{"compound": "Cd4 S3 Se1", "space_group": "P-43m", "system": "+2% uniaxial strain along [110], other dimensions held", "method": "GLLB-SC", "hole mass (harmonic mean over directions) [m_e]": 0.348}
{"compound": "Fe2 Ni9 Pt1", "space_group": "Cmmm", "method": "EAM (force field)", "lowest optical phonon at the zone centre (negative if imaginary) [cm⁻¹]": 69.10}
{"compound": "V3Mn", "space_group": "Cmmm", "system": "-1.2% uniaxial strain along [001]", "method": "DFT-r2SCAN", "density of states within about 0.2 eV of the Fermi level [states/eV per atom]": 0.913}
{"compound": "silver orthoarsenate", "space_group": "P-43n", "system": "on the lattice of Ag3PO4", "method": "DFT-r2SCAN", "lowest optical phonon at the zone centre (negative if imaginary) [cm⁻¹]": -37.70}
{"compound": "S1 Se1 Sn1", "space_group": "Pc", "method": "MACE-MPA-0 (machine-learned potential)", "formation energy [eV per atom]": -0.3}
{"compound": "cesium manganese trifluoride", "space_group": "Pm-3m", "system": "on the lattice of RbMnF3", "method": "DFT-PBEsol", "mean distance to the nearest neighbour [Å]": 2.278, "mean distance from the Cs site to its 12 nearest neighbours [Å]": 2.975}
{"compound": "Al4 Co1 Ni3", "space_group": "R-3m", "system": "+3% biaxial strain in the (0001) plane, other dimensions held", "method": "DFT-PBEsol", "density of states within about 0.2 eV of the Fermi level [states/eV per atom]": 0.527, "energy relative to the unstrained cell [meV/atom]": 26.11, "mean in-plane stress, positive in tension [GPa]": 11.34}
{"compound": "Hf5Nb3", "space_group": "Pm", "system": "at 20 GPa", "method": "DFT (LDA)", "volume [Å³ per atom]": 17}
{"compound": "Ge1 Sc2 Te4", "space_group": "I-4m2", "method": "PET-MAD-S 1.6 (machine-learned potential)", "volume [Å³ per atom]": 30}
{"compound": "As1 Cu1 Te1", "space_group": "Pnma", "method": "SevenNet-l3i5 (machine-learned potential)", "formation energy [eV per atom]": 0.0}
{"compound": "WMoO6", "space_group": "Pc", "system": "+1.2% shear strain between [001] and [010]", "method": "DFT-r2SCAN", "mean distance to the nearest neighbour [Å]": 1.789, "shortest distance from O to its first shell of neighbours [Å]": 1.728, "longest distance from O to its first shell of neighbours [Å]": 1.915}
{"compound": "fcc platinum", "method": "DFT-PBEsol", "density of states within about 0.2 eV of the Fermi level [states/eV per atom]": 1.800, "mean Fermi velocity [10⁵ m/s]": 4.329, "Drude plasma energy (mean over directions) [eV]": 8.874, "resistivity times mean free path, ρλ (mean over directions) [10⁻¹⁶ Ω m²]": 3.434, "experimental value": "plasma energy = 6.6 eV (300 K, infrared Drude fit)"}